## C13H8I2O in Ccc2, orthorhombic
r²SCAN+rVV10 results
carbon 2p occupation number per atom: 2.8
occupied C 2p band centre relative to the VBM: -4.57 eV
hydrogen 1s occupation number per atom: 0.7
occupied H 1s band centre relative to the VBM: -5.66 eV
oxygen 2p occupation number per atom: 4.6
occupied O 2p band centre relative to the VBM: -3.06 eV

## Pt2RhSi in Fmmm, orthorhombic
DFT-r2SCAN results
reflectivity at 450 nm: 57 %
reflectivity at 550 nm: 57 %
reflectivity at 633 nm: 58 %
reflectivity at 650 nm: 58 %

## Ta2OTe4Br10 in P-1
r²SCAN+rVV10 results
convex hull distance ΔE_hull: 4 meV/atom
cohesive energy E_c: 3.53 eV/atom
theoretical density: 5.30 g cm⁻³
formation enthalpy with spin-orbit coupling: -0.917 eV/atom

## Ag2Rb2S4Si in C2/c, monoclinic
r²SCAN+rVV10 results
convex hull distance ΔE_hull: 0.0 meV/atom
cohesive energy E_c: 3.71 eV/atom
theoretical density: 3.96 g cm⁻³

## EuF8Y2 in Cm, monoclinic
DFT-r2SCAN results
net magnetization: 0.56 T

## As3Ni4PdY2 in P-4m2, tetragonal
DFT-r2SCAN results
Im ε_inter at ħω = 3 eV: 11
Im ε_inter at ħω = 5 eV: 7.7

## AgCu2SnTe4 in I-42m, tetragonal
r²SCAN+rVV10 results
plasma frequency ω_p: 2.96 eV
root mean square (RMS) electron velocity on the Fermi surface: 4.67 ×10⁵ m/s
figure of merit ρ_0λ: 27.5 ×10⁻¹⁶ Ω m²
min. plasma freq.: 2.93 eV
largest intraband plasma frequency: 3.01 eV
ρλ along the most favorable axis: 26.5 ×10⁻¹⁶ Ω m²

## Hf3Zr4 in P6_3/m, hexagonal
DFT-r2SCAN results
Im ε_inter at ħω = 0.5 eV: 25
Im ε_inter at ħω = 0.75 eV: 51
Im ε_inter at ħω = 1 eV: 43
Im ε_inter at ħω = 1.25 eV: 33
Im ε_inter at ħω = 1.5 eV: 35
Im ε_inter at ħω = 2 eV: 28